α-quartz silica, F–H complex (F_O–H_i), charge +1, spin 1/2, about C1 symmetry, nucleus: O with 2 Si at 1.61 to 1.62 Å, 2.27 Å from the atom with the most spin
functional: PBEsol on HSE06 geometries
remark: this charge is never the stable one
isotropic ¹⁷O hyperfine coupling a: -13.9 MHz
axial ¹⁷O hyperfine coupling b (A∥ = a + 2b): -6.17 MHz
quadrupole coupling eQVzz/h of ¹⁷O: -5.04 MHz
net spin on the atom (in its Voronoi cell): 0.035 electrons

corundum (alumina), interstitial Cu (Cu_i), charge 0, spin 1/2, about C1 symmetry, nucleus: O with 4 Al at 1.80 to 2.21 Å and 1 Cu at 2.22 Å, 2.21 Å from the atom with the most spin
functional: r2SCAN on HSE06 geometries
remark: this charge is never the stable one; in a test radical the isotropic part was over 25% off the all-electron value
isotropic ¹⁷O hyperfine coupling a: -177 MHz
axial ¹⁷O hyperfine coupling b (A∥ = a + 2b): -15.0 MHz

baddeleyite-type hafnium oxide, substitutional Si on the Hf site (SiHf), charge -1, spin 1/2, about C1 symmetry, nucleus: O with 1 Si at 1.70 Å and 2 Hf at 2.13 Å, 1.7 Å from the atom with the most spin
functional: DD-PBE0 on HSE06 geometries
isotropic ¹⁷O hyperfine coupling a: -31.0 MHz
axial ¹⁷O hyperfine coupling b (A∥ = a + 2b): -7.85 MHz
quadrupole coupling eQVzz/h of ¹⁷O: 2.59 MHz
net spin on the atom (in its Voronoi cell): 0.046 electrons